DFT results

## MgTiAuPd in F-43m
PET-MAD-S 1.6 (machine-learned potential) results
Voigt–Reuss–Hill shear modulus: 33.76 GPa
VRH Young's modulus: 91.32 GPa
elastic modulus C11: 122.8 GPa
elastic modulus C12: 93.50 GPa
elastic modulus C44: 58.34 GPa
Poisson's ratio (Hill): 0.353